DFT results

| Compound | Symmetry | Theory | net magnetic moment μ [μ_B/atom] |
|---|---|---|---|
| plumbous oxide | P6₃/mmc, No. 194 | r2SCAN | 0.0 |